Simulation summary

vdW-DF2 gives substitutional platinum on the silver site in AgMnTiS<sub>4</sub> (#74) (sublattice concentration 1/4) a density of states N(E) averaged over approximately E<sub>F</sub> ± 0.4 eV of 0.605 states/eV per atom, a net spin magnetic moment per cell of 0.054 μ_B and a largest local magnetic moment (spin contribution) of 2.463 μ_B. mBEEF gives Y<sub>3</sub>Sc<sub>3</sub>AsS<sub>5</sub> (#8) a density of states N(E) averaged over approximately E<sub>F</sub> ± 0.4 eV of 0.464 states/eV per atom. DFT-r2SCAN predicts that a neutral native cobalt interstitial in Ta<sub>2</sub>Co<sub>3</sub>Au<sub>2</sub> (#166) (28-atom host supercell) (remark: doubtful: the cells may be in different spin or electronic states, so their differences needn't come from the stated change) has a density of states N(E) averaged over approximately E<sub>F</sub> ± 0.4 eV of 0.553 states/eV per atom. DFT-r2SCAN predicts that beta-ditantalum nitride has a density of states N(E) averaged over approximately E<sub>F</sub> ± 0.4 eV of 0.343 states/eV per atom. DFT-PBEsol predicts that a neutral Ge vacancy (next to 2 Ge, 1 Mo and 5 Pt) in MoPt2Ge3 (Pmc21) (24-atom cell) has a density of states N(E) averaged over approximately E<sub>F</sub> ± 0.4 eV of 0.367 states/eV per atom. DFT-r2SCAN gives Sr<sub>2</sub>LaRh (#8) a density of states N(E) averaged over approximately E<sub>F</sub> ± 0.4 eV of 0.781 states/eV per atom. DFT-r2SCAN predicts that substitutional nickel on the cobalt site (site 5 of 10) in Co<sub>5</sub>Cu<sub>2</sub> (#156) (Ni doping level: 3.33%) has a density of states N(E) averaged over approximately E<sub>F</sub> ± 0.4 eV of 0.656 states/eV per atom, a spin polarisation near the Fermi level of -58.03 %, a net spin magnetic moment per cell of 51.66 μ_B and a largest local magnetic moment (spin contribution) of 1.931 μ_B. DFT-r2SCAN gives O substituting for N in ZrTa2N (P4/nmm) (1 in 8) a density of states N(E) averaged over approximately E<sub>F</sub> ± 0.4 eV of 0.671 states/eV per atom. DFT-r2SCAN gives a neutral magnesium vacancy in MgRh<sub>2</sub>In (#123) (32-atom host supercell) a density of states N(E) averaged over approximately E<sub>F</sub> ± 0.4 eV of 0.432 states/eV per atom. r2SCAN+rVV10+SOC gives In<sub>2</sub>AlTe<sub>4</sub> (#121) a density of states N(E) averaged over approximately E<sub>F</sub> ± 0.4 eV of 0.319 states/eV per atom. DFT-HSE06 predicts that TiCo<sub>6</sub>Si<sub>6</sub> (#162) has a density of states N(E) averaged over approximately E<sub>F</sub> ± 0.4 eV of 0.226 states/eV per atom, a spin polarisation near the Fermi level of -5.38 % and a largest local magnetic moment (spin contribution) of 0.670 μ_B. optPBE-vdW predicts that MgHfFe<sub>4</sub> (#216) has a density of states N(E) averaged over approximately E<sub>F</sub> ± 0.4 eV of 0.916 states/eV per atom, a spin polarisation near the Fermi level of -4.27 % and a largest local magnetic moment (spin contribution) of 1.663 μ_B.